Mg2SbN3 (#12); r2SCAN; net moment: 0.00 μB per atom
As2SeS2 (P21); r2SCAN+rVV10; net moment: 0.00 μB per atom
LiCuCO3 (#63); r2SCAN+rVV10; net moment: 0.00 μB per atom
SrCa2Tl3 (#123); r2SCAN; net moment: 0.00 μB per atom
Bi3TeI7 (#156); HSE06+D3; net moment: 0.00 μB per atom
LiHg2ScO4 (C2/m); r2SCAN; net moment: 0.00 μB per atom
niobium oxide trichloride (#33); r2SCAN; net moment: 0.00 μB per atom
Na13Y3C2P2 (#123); r2SCAN; net moment: 0.00 μB per atom
Li2CN2 (I4/mmm); r2SCAN+D4; net moment: 0.00 μB per atom
La3WO6(BO3) (P63); r2SCAN; net moment: 0.00 μB per atom
KHfF5 (#64); r2SCAN; net moment: 0.00 μB per atom
PaRhP (#194); r2SCAN; net moment: 0.00 μB per atom